Simulation summary

compound, space group, case, theory, remark, result, experiment
Lu-Au-Cu compound Lu2AuCu, Pmc21, -, r2SCAN+SOC, -, density of states within about 0.4 eV of the Fermi level 0.641 states/eV per atom, -
Cu4Sc2Y2O4TeSe3, I4mm, -, r²SCAN, -, energy of formation -2.07 eV per atom, -
V-Ni compound VNi, Pnma, "Nb substitutional on vanadium (10-fold site), 1 in 16", HSE, -, substitution energy 0.00 eV, -
hexagonal FeGe, P6/mmm, "Ta substituting for Ge (site 2 of 2), 1 in 18", r²SCAN, doubtful: it includes the strain energy of another functional's geometry, substitution energy 0.77 eV, -
Ir-Pt-Al compound Ir3PtAl4, P4/mmm, "(110) face, 10.3 Å film", r2SCAN+SOC, -, work function 5.03 eV, -
Ta2Ni9Al, P4/mmm, -, SG4, -, density of states within about 0.4 eV of the Fermi level 0.846 states/eV per atom, -
InGaSTe, P-6m2, "Sb substituting for Te, 1 in 8", vdW-DF2, "doubtful: the moment doesn't fit the electron count, so bands are partly filled on this k-mesh", net spin moment of the cell 0.724 μB; largest spin moment on one atom 0.129 μB, -
MoSi2O6, C2/c, -, HSE, -, calculated band gap 1.23 eV, -
titanium niobium carbide Ti5Nb3C4, Cm, "neutral C vacancy defect (site 1 of 3), 24-atom cell", HSE, -, density of states within about 0.4 eV of the Fermi level 0.462 states/eV per atom, -
ruthenium palladium arsenide RuPdAs, F-43m, "(110) face, 8.1 Å film", GAM, -, density of states within about 0.2 eV of the Fermi level 0.627 states/eV per atom, -
Fe2CoAl, F-43m, "(110) surface, 8.0 Å film", r²SCAN, -, work function 4.75 eV, -
Y4GeBi2Te, P2/m, "neutral Bi vacancy (site 1 of 2), 32-atom cell, from the pure elements", optPBE-vdW, doubtful: it includes the strain energy of another functional's geometry, defect formation energy 2.62 eV, -
Rb2NaMnO4, P21/m, "(010) surface, 5.9 Å film", HSE, -, mean distance to the nearest neighbour 2.036 Å; distance between the film's outermost nuclei 4.668 Å; shortest distance between two atoms 1.662 Å, -
SrSbO2Cl, P21/m, "(010) face, 6.2 Å film", SCAN+rVV10, -, electron affinity 1.80 eV, -
cobalt manganese sulfide CoMnS3, P21/m, "(100) face, 22.6 Å film", GGA-PBEsol, -, net moment 0.48 μB per atom, -
V-Ru compound V2Ru, -, "(0001) film, about 13 Å thick ({111} on the underlying cubic axes), with Cr for the outermost V", HISS, -, work function 4.58 eV, -
KNa2NiO2, I4/mmm, "neutral Ni vacancy, 30-atom cell, from the pure elements", r²SCAN, "doubtful: the cells may be in different spin or electronic states, so their differences needn't come from the stated change", defect formation energy 0.34 eV, -
Hf-Ir-Au-Al compound Hf3IrAu2Al3, P-62m, "(10-10) face, 5.8 Å film", r²SCAN, -, density of states within about 0.2 eV of the Fermi level 0.694 states/eV per atom, -
MgCu2SiSe4, Pmn21, "Pb substituting for Si, 1 in 4", HSE, -, calculated widest gap near the Fermi level 1.190 eV; calculated gap between filled and empty levels 1.190 eV, -
Ba-Cu-Al compound BaCu2Al, Pmmn, "(010) face, 13.9 Å film", vdW-DF2, doubtful, density of states within about 0.2 eV of the Fermi level 0.579 states/eV per atom, -
zirconium oxide Zr2O, -, "(010) film, about 8 Å thick, with Hf for the outermost Zr", MS1, -, work function 3.89 eV, -
copper indium telluride CuInTe2, I-42d, "Au substitutional on In, 1 in 8", HSE, -, calculated widest gap near the Fermi level 0.785 eV; calculated gap between filled and empty levels 0.000 eV, "undoped CuInTe2 (chalcopyrite, I-42d): band gap = 0.95 eV (298 K)"
Ti-Co-Ni compound TiCoNi2, P4/mmm, "Ir substitutional on Co, 1 in 8", r²SCAN, -, density of states within about 0.4 eV of the Fermi level 0.433 states/eV per atom; spin polarisation near the Fermi level -76.55 %; net spin moment of the cell 6.686 μB; largest spin moment on one atom 1.135 μB, -
Ti2Mo6CN3, C2, "P substituting for N (next to 6 Mo), 1 in 9", HSE, doubtful: it includes the strain energy of another functional's geometry, substitution energy 2.62 eV, -